DFT results

According to RPBE//rev-vdW-DF2, breakdown of WO(C₂H₅)F₃ already adsorbed on tungsten (110) into WOF₃* and C₂H₅* (remark: this method puts whole depositions too far uphill) has a reaction energy E_rxn, non-interacting separate adsorbates of -1.14 eV.